Computed values

1. Au in Im-3m: WC electronic density of states near the Fermi level (within about 0.4 eV) 0.275 states/eV per atom
2. Ag1 Pd2 W1 in P4/mmm, neutral silver vacancy (V_{Ag}), 32-atom simulation cell, with respect to the elemental phases: DFT (LDA) (remark: doubtful: it includes the strain energy of another functional's geometry) defect formation energy 1.69 eV
3. Ge1 La8 S3 Se4 in R-3m, neutral germanium self-interstitial (Ge_{i}), 32-atom simulation cell, with respect to the elemental phases: DFT-r2SCAN defect formation energy 2.36 eV
4. B8 BaO, gadolinium on the barium site (Gd_{Ba}), 1 of 18 replaced: RS-DDH net spin magnetic moment per cell 6 μ_B, largest atomic spin magnetic moment 6.936 μ_B
5. Br2 Cl1 In2 K1 in I4/mmm: PET-MAD-S 1.6 (machine-learned potential) (remark: without LO-TO splitting) highest-frequency Γ mode without LO–TO splitting 130 1/cm
6. Br3 Cs1 K2 in Immm: DFT-PBEsol isotropic shear modulus μ (Hill approximation) 6.86 GPa, aggregate Young's modulus Y (VRH) 17.68 GPa, isotropic Poisson ratio (VRH) 0.289, polycrystalline longitudinal sound velocity 2.692 km s⁻¹, aggregate shear-wave velocity V_S 1.468 km s⁻¹
7. Hg4SeTe3 in P-4m2: M06 (remark: doubtful: the k-mesh, or the interpolation on it, may be too coarse) calculated largest gap near E_F 1.093 eV, calculated energy separation between the highest filled and lowest empty states 1.093 eV
8. Ta7Ir in Pm-3, neutral Ta vacancy (12-fold site), 32-atom cell: DFT-r2SCAN electronic density of states near the Fermi level (within about 0.4 eV) 0.781 states/eV per atom
9. C3 N2 Zr8 (110) in C2/m, film thickness 5.6 Å: DFT (LDA) E_vac − E_F 2.75 eV
10. Y3PtPd2Sn3 in P31m, neutral Pt-on-Pd antisite, 27-atom cell, from the pure elements: r2SCAN+SOC (remark: doubtful: it includes the strain energy of another functional's geometry) defect formation energy -0.62 eV
11. In4 La1 Sc1 Y2 (11-20) in R-3m, film thickness 13.1 Å: DFT-HSE06 E_vac − E_F 3.51 eV
12. Cd1 Hg2 S6 Zn3 in P3m1: DFT-r2SCAN calculated largest gap near E_F 0.759 eV, calculated energy separation between the highest filled and lowest empty states 0.759 eV